compound; space group; functional; remark; computed band gap [eV]
BaMg2P2; #62; DD-r2SCANH with spin-orbit coupling; -; 2.18
Sc2CrWO6; #155; DFT (r2SCAN); -; 1.01
elpasolite Rb2NaYF6; -; hybrid DFT (HSE06); -; 8.96
NaBeAs; P4/nmm; HSEsol; -; 1.93
LiHoO2; I41/amd; hybrid DFT (HSE06); 4f levels left out; 5.99
Mn4Sb2Te; #119; hybrid DFT (HSE06); -; 1.06
LuMg2NbN4; #15; DFT (r2SCAN); -; 1.37
NaCuZr2F11; #2; DFT (r2SCAN); -; 1.57
potassium bisulfate (KHSO4); #19; GW (G₀W₀@r2SCAN); -; 9.48
Ca3HgTl; #107; DFT (r2SCAN); -; 0.00
KSr2SbI2; P-3m1; hybrid DFT (HSE06); -; 2.00
nitrosyl iodide (NOI); #26; r2SCAN+D4; -; 1.18